DFT results

crystal  space group  case  method  energy of formation [eV]
ScHfN2  R-3m  neutral N vacancy, N-rich  r2SCAN meta-GGA  4.4
CoMnGe  Pnma  neutral V_Co, Co-rich regime  r2SCAN meta-GGA  0.9
AmAlN₂  Fdd2  neutral V_Al, Al-rich regime  r2SCAN meta-GGA  5.4
Bi₃TeS₂  P3̄m1  neutral V_Bi, Bi-rich regime  r2SCAN+rVV10  1.1
VCuTl₂Se₄  C2  neutral v_Cu, Cu-rich regime  r2SCAN+rVV10  1.3
NiCoMnSi  F4̄3m  neutral V_Co, Co-rich regime  r2SCAN meta-GGA  0.2
AgNa₄AsSe  Imma  neutral V_Ag, Ag-rich regime  r2SCAN meta-GGA  1.0
Mg₃BN₃  P6₃/mmc  neutral V_B, B-rich regime  r2SCAN meta-GGA  5.9